Simulation summary

crystal; space group; functional; result
rubidium platinum telluride Rb2PtTe2; Immm, orthorhombic; r2SCAN+rVV10; "bandgap pressure coefficient αP 24.1 meV/GPa; computed volumetric deformation potential of the energy gap -0.62 eV; computed logarithmic volume derivative of the minimum direct bandgap -1.05 eV; bulk modulus −V(∂P/∂V) 25.9 GPa"
C13H18O2; P-1, triclinic; r2SCAN+rVV10; "bandgap pressure coefficient αP -39.6 meV/GPa; computed volumetric deformation potential of the energy gap 0.51 eV; computed logarithmic volume derivative of the minimum direct bandgap 0.51 eV; bulk modulus −V(∂P/∂V) 12.9 GPa"
KWO(P2O7); P21/c, monoclinic; r2SCAN+U; "bandgap pressure coefficient αP 61.5 meV/GPa; computed volumetric deformation potential of the energy gap -2.31 eV; computed logarithmic volume derivative of the minimum direct bandgap -1.78 eV; log-log slope of magnetic moment versus volume 0.03; bulk modulus −V(∂P/∂V) 37.5 GPa"
C12H6N2O4Pb; Pmn21, orthorhombic; r2SCAN+rVV10; "bandgap pressure coefficient αP -52.7 meV/GPa; computed volumetric deformation potential of the energy gap 1.13 eV; computed logarithmic volume derivative of the minimum direct bandgap 1.13 eV; bulk modulus −V(∂P/∂V) 21.4 GPa"